nitrogen on oxygen's site with extra hydrogen near the interface of amorphous SiO2 on amorphous InGaZnO4, model 2, 1.8 Å from interface 1 on the amorphous SiO2 side
functional: r²SCAN
remark: one site in one model; a metastable level in HSE06; the passivant doesn't stay bonded at the defect; the same calculation in HSE06 missed its lab check
ε(+2/+1) − E_VBM, a-InGaZnO4: 0.06 eV